Calculated properties

1. hydroxylated monoclinic HfO2(-111) surface bearing 2.3 terminal OH and 2.3 bridging OH per nm², reaction O-H* + BCl3 → O-BCl2* + HCl (first ligand exchange), in-plane supercell area of 1.31 nm²: r²SCAN+rVV10 (remark: not checked against measurements; includes a rearrangement of the surface; other bonds change too) energy of adsorption of the unreacted species (exothermic taken as negative) -2.37 eV
2. OH-terminated α-cristobalite SiO2(101) with 4.9 OH nm⁻² as single silanols, reaction O-GaMe2* + OH → O-GaMe(CH2)* + H2O (hydrogen abstraction by a radical; following O-H* + GaMe3 → O-GaMe2* + CH4; the grafted Ga is bonded to one O and one OH of the surface), in-plane supercell area of 1.63 nm²: r²SCAN+rVV10 (remark: not checked against measurements; no other adsorption site was searched) energy of adsorption of the unreacted species (exothermic taken as negative) -0.60 eV
3. Cl-terminated Si(100)-(2×1) (one Cl per dimer atom), etch step (*Si)2(*SiCl)SiCl + ClF(g) → (*Si)2SiClF + *SiCl2 (ClF breaking the Si-Si dimer bond), simulation cell of 1.18 nm²: RPBE//r²SCAN+rVV10 (remark: not checked against measurements) adsorption energy of the pre-reaction complex (negative if exothermic) 0.11 eV, net energy change from non-interacting reactants to product at the preferred site among those tested -2.51 eV
4. β-Si3N4(0001) with 6.0 NH2 and 6.0 NH per nm², reaction N-H* + YCp3 → N-Y(C5H5)2* + CpH (first ligand exchange), 1.50 nm² cell: RPBE//r²SCAN+rVV10 (remark: not checked against measurements) energy of adsorption of the unreacted species (exothermic taken as negative) 0.84 eV, E_rxn (non-interacting reactants to non-interacting products) 1.18 eV, reaction energy ΔE at the best site sampled, with reactants and products at infinite separation 1.07 eV, ΔE_rxn from separated reactants to products still adsorbed on the surface 1.60 eV, desorption energy of the gas-phase product -0.42 eV
5. α-Al2O3(0001) slab with a fluorinated surface holding 15.3 F per nm², ligand transfer F* + TiCl4 → Cl* + TiFCl3, which hands Cl to a top Al atom (originally bonded to 3 O and 3 F; already with 2 Cl in place of as many F), surface area of 1.37 nm² per cell: rev-vdW-DF2//r²SCAN+rVV10 (remark: not checked against measurements) adsorption energy of the unreacted molecule (negative = exothermic) -0.31 eV
6. Ge(111) capped by a monolayer of H, one on each topmost Ge, etch step (*Ge)GeBr3 + Br(g) → *Ge• + GeBr4(g) (Br• breaking the last Ge-Ge back bond; once the site has reacted with 2 HBr), surface area of 1.25 nm² per cell: HSE06-D3(BJ)//r²SCAN+rVV10 (remark: not checked against measurements; without the halogen atom's spin-orbit coupling) adsorption energy of the unreacted molecule (negative = exothermic) -0.35 eV, energy of the separated products relative to the separated reactants -1.18 eV
7. clean GaAs(110), reaction N2H4 → NHNH2* + H* (dissociative adsorption), A = 1.35 nm² per surface cell: RPBE//r²SCAN+rVV10 (remark: not checked against measurements) precursor-state adsorption energy before reaction (negative = bound) -0.70 eV, energy of reaction, from isolated reactants to product 0.36 eV